Computed values

- Zn2SSe in P3m1, (11-20) slab, slab thickness = 7.8 Å: HSE06@PBE electron affinity (EA) 3.22 eV
- WMoTe4 in C2/m, two-dimensional (2D) nanosheet, 2L: PBE+D3(BJ) mean nearest-neighbour distance 2.720 Å, height difference Δz between the highest and lowest atoms 10.51 Å, mean interlayer d-spacing 6.859 Å
- Al3P2As in Imm2, (010) slab, slab thickness = 17.6 Å: PW91 calculated VBM–CBM gap 1.00 eV
- Si5C3Ge2 in C2, neutral antisite C on the Ge sublattice (CGe), 30-atom supercell, elemental reference states: DFT (PBEsol) ΔEf 0.08 eV
- CsTlP2S6 in Imm2, (100) surface, 14.2 Å film: DFT (PBE) electron affinity (EA) 3.85 eV
- MgMnS2 in Cm, (010) slab, slab thickness = 7.3 Å: HSE06 hybrid DFT (remark: not the ground state) electron affinity (EA) 3.69 eV
- beta-MnB, (001) slab, slab thickness = 4.1 Å: vdW-DF-C09 (remark: doubtful) WF 4.89 eV
- Al6C3N2 in R-3m, neutral C vacancy (VC) (4-fold site), 33-atom supercell, elemental reference states: DFT-LDA (remark: doubtful: it includes the strain energy of another functional's geometry) ΔEf 2.37 eV